* isolated neutral S–I atom pair, lowest electronic state found, relative to the separate atoms: scalar-relativistic Hartree-Fock (remark: not checked against measurements) interaction energy (2 Å apart) 0.651 eV, interaction energy (2.2 Å apart) -0.579 eV
* dissociation of adsorbed SiH$_2$Cl into adsorbed SiHCl and H on Rh(211): harmonic transition-state theory on rev-vdW-DF2 (remark: this method missed its lab check on barriers; a bond is so stretched that an adsorbate may be little more than its pieces) log10 of the forward rate constant in s⁻¹ (200 °C) 13.0, log10 of the forward rate constant in s⁻¹ (300 °C) 13.0, log10 of the forward rate constant in s⁻¹ (400 °C) 13.0
* amorphous indium gallium zinc oxide (In:Ga:Zn = 2:2:1 in atomic ratio) with interstitial hydrogen, 168-atom sample no. 3: HISS + transition-state theory with r2SCAN prefactors (remark: a learned potential made the glass; the activation energy is too high, to judge by measurements) activation energy of the defect's diffusivity (charge +1, 100 to 400 °C) 1.28 eV, log10 of the diffusivity's Arrhenius prefactor in cm²/s (charge +1, 100 to 400 °C) -1.9
* ruthenium monovacancy on the mixed aluminum–ruthenium termination of CsCl-type RuAl(211), ideal cut: RPBE (remark: not checked against measurements; uses lower magnetic states in which it wasn't relaxed; this ideal face wouldn't be stable in equilibrium) effective formation energy (against the bulk, stoichiometric crystal at 300 °C) -0.38 eV
* the gas-phase reaction BH2Et → BH2 + Et: a collision-limit estimate on ωB97M(2)//PBE0-D3(BJ) (remark: not checked against measurements) log10 of an upper bound on the high-pressure rate constant in s⁻¹ (200 °C) -28.7, log10 of an upper bound on the high-pressure rate constant in s⁻¹ (300 °C) -20.4, log10 of an upper bound on the high-pressure rate constant in s⁻¹ (400 °C) -14.6
* monoclinic Hf$_{0.5}$Zr$_{0.5}$O$_2$, space group P21/c, with Ti substituted on 37.5% of the cation sublattice, stress-free, one quasi-random Ti12Hf10Zr10O64 cell: DFT (LDA) (remark: not checked against measurements) shortest edge of the pseudocubic cell 4.946 Å, middle edge of the pseudocubic cell 5.045 Å, longest edge of the pseudocubic cell 5.147 Å
* gaseous LaCl3(NH3): PBE0-D3(BJ) La-Cl distance (centre to ligand) 2.606 Å, La-N distance (centre to ligand) 2.603 Å, intrinsic atomic orbital charge on the central La 1.14 e, Bader charge on the central La 2.10 e
* amorphous SiO$_2$ with 4.1 OH/nm², reaction O-H* + Ru(EtCp)2 → O-Ru(EtCp)* + EtCpH (Ru(EtCp)2 = bis(ethylcyclopentadienyl)ruthenium) at a full inhibitor layer of acetic acid (bound by AcOH + OH* → C2H3O2* + H2O; 3.4 per nm²), 1.45 nm² cell: optB88-vdW//r2SCAN+rVV10 (remark: not checked against measurements; one patch of a glass that a learned potential made; the slab has a lower form) transition-state energy (relative to the separated reactants) 1.68 eV, activation barrier (from the adsorbed state) 2.82 eV, reaction energy (from the separated reactants to the adsorbed products) 1.05 eV, reaction energy (from the separated reactants to the separated products) 1.66 eV
* aqueous species Al(C$_2$H$_4$NO$_2$)(H$_2$O)$_4$²⁺, octahedral, singlet, ligand bound by 1 O on N and 1 carbonyl O, protonated at amide N; ligand, in any protonation state: acetohydroxamate: B3LYP-D4/C-PCM with 12 explicit outer waters mean bond length from Al to the ligand's O on N 1.906 Å, mean bond length from Al to the ligand's carbonyl O 1.931 Å, mean bond length from Al to water 1.900 Å, number of hydrogen bonds donated to the outer waters 9, number of hydrogen bonds accepted from the outer waters 3
* H-terminated 4H-SiC(0001) with bilayer steps, reaction Cl(g) + H* → HCl(g) (abstraction by a radical) at a surface C atom at a step's edge, 2.62 nm² cell: r2SCAN+rVV10 (remark: this method missed its lab check on barriers; a barrierless path may exist; a higher saddle may lie on the way; other bonds change too) activation barrier (from the start of the path) 0.71 eV, transition-state energy (relative to the separated reactants) -0.39 eV, reverse barrier (from an intermediate) 0.40 eV, overall barrier (largest rise from any state to a later one, desorption included) 0.91 eV
* symmetric TiN(001)/a-ZrO$_2$/TiN(001) capacitor structure, interface 1: LAK (remark: one small model of the interface; the same calculation in HSE06 failed its lab check on electron barriers) hole barrier from the Fermi level to the oxide's VBM 3.36 eV
* Ru(0001) with 4.0 Cl per nm² on its terrace, etch step *RuO + *Cl → RuOCl(g) (the Ru is an adatom, and takes Cl from the terrace), 1.01 nm² cell: r2SCAN+rVV10 (remark: not checked against measurements; a structure isn't fully relaxed) reaction energy (to the adsorbed product in its lowest form found) -0.56 eV